DFT results

Task: estimate the PET-OMat-S (machine-learned potential) result for PtCo2Ge6 (Immm).
Answer: formation energy -0.20 eV per atom

Q: What does DFT (PBE) give for Pb2PdHgO4 (P4/mmm) (remark: doubtful: it includes the strain energy of another functional's geometry)?
A: The formation energy is -0.57 eV per atom.

Task: estimate the DFT (PBEsol) result for Sn2NS (P4/mmm).
Answer: formation energy 0.31 eV per atom

Task: estimate the DFT (PBEsol) result for Ga3AlP2As2 (P-4m2).
Answer: formation energy -0.39 eV per atom